Simulation summary

Q: What does r2SCAN give for an O atom (bonded to 2 Ga and 1 Zn; 2.92 Å from the defect) at interstitial H (charge -1; as a hydroxyl; nearest metals Ga at 2.4 Å, In at 2.5 Å, In at 2.6 Å, In at 2.8 Å and Ga at 3.0 Å) in InGaZnO4 (amorphous, low density, 4.75 g/cm³) (remark: such values missed their lab check; a learned potential made the glass; it may ionize in a larger cell; metals trap two of the electrons, and in HSE06 such forms are almost never as stable as charge +1)?
A: The ¹⁷O NMR quadrupolar coupling parameter C_Q is 4.49 MHz and the quadrupolar asymmetry is 0.23.